Compound  Symmetry  Case  Theory  Remark  Defect formation enthalpy ΔHf [eV]
ordered Hf₀.₅Zr₀.₅O₂  #115  neutral vacant oxygen site (next to 2 Hf), 24-atom supercell, referenced to the pure elements  SevenNet-l3i5+D3(BJ) (machine-learned potential)  -  6.42
zinc blende cadmium selenide  #216  neutral vacant cadmium site, supercell size: 32 atoms, chemical potential limit: Se-rich  GGA-PBE  -  2.10
Hf2CO  R-3m  neutral O vacancy, 28-atom cell, from the pure elements  MACE-MPA-0 (machine-learned potential)  -  5.04
IrPdGe  P4/nmm  neutral Pd-on-Ir antisite, 24-atom cell, from the pure elements  RPBE  doubtful: it includes the strain energy of another functional's geometry  -0.77
SnPtS₂Se₂  #10  neutral vacant tin site, 24-atom supercell, referenced to the pure elements  MACE-MPA-0+D3(BJ) (machine-learned potential)  -  3.60
BiSb3Se3Te3  Cm  neutral Se vacancy (next to 3 Sb), 30-atom cell, from the pure elements  rev-vdW-DF2  -  1.73
Co3NiSi8  I4/mmm  neutral O interstitial, 24-atom cell, from the pure elements  DFT-LDA  doubtful  -1.24
rhombohedral germanium selenide  #160  neutral selenium antisite on the germanium site, supercell size: 32 atoms, chemical potential limit: Se-rich  rev-vdW-DF2  doubtful: it includes the strain energy of another functional's geometry  0.92